Formula & Symmetry & Case & Method & Remark & Result \\
\hline
ZnO (zinc oxide) & - & manganese dopant on a zinc site (MnZn), charge 0, spin 5/2, about C3v symmetry, nucleus: Zn with 4 O at 1.97 to 1.98 Å, 3.23 Å from the atom with the most spin, mean of 9 alike & DD-PBE0 on HSE06 geometries & - & quadrupole coupling eQVzz/h of ⁶⁷Zn 2.07 MHz; net spin on the atom (in its Voronoi cell) 0.004 electrons \\
α-Al2O3 & R-3c & F on O's site next to Zn on Al's site, charge +1, spin 1/2, about C1 symmetry, nucleus: Zn with 4 O at 1.88 to 2.17 Å, part of the defect, 2.4 Å from the atom with the most spin & HSE06 & - & quadrupole coupling eQVzz/h of ⁶⁷Zn 37.3 MHz; field-gradient asymmetry η 0.21; net spin on the atom (in its Voronoi cell) 0.022 electrons; net s spin on the atom (in its PAW sphere) -0.005 electrons; net p spin on the atom (in its PAW sphere) -0.006 electrons; net d spin on the atom (in its PAW sphere) 0.033 electrons \\
InGaZnO4 (IGZO) & P2/m & tungsten-nitrogen pair (WIn–NO), Ga and Zn ordered in rows, charge +1, spin 1/2, on the In site with 6 O at a mean 2.19 Å and the O site with 1 Ga and 3 In at a mean 2.15 Å, about Cs symmetry, nucleus: Zn with 4 O at 1.96 to 2.02 Å, 3.64 Å from the atom with the most spin, mean of 2 alike & DD-PBE0 on HSE06 geometries & sensitive to the k-mesh & quadrupole coupling eQVzz/h of ⁶⁷Zn 5.76 MHz; net spin on the atom (in its Voronoi cell) 0.001 electrons \\
beta-gallium oxide & - & zinc-tin pair (ZnGa–SnGa), charge +1, spin 1/2, on the Ga site with 4 O at a mean 1.84 Å and the Ga site with 6 O at a mean 2.00 Å, about Cs symmetry, nucleus: Zn with 4 O at 1.87 to 2.02 Å, part of the defect, 2.02 Å from the atom with the most spin & r²SCAN on HSE06 geometries & - & quadrupole coupling eQVzz/h of ⁶⁷Zn 28.3 MHz; net spin on the atom (in its Voronoi cell) 0.037 electrons \\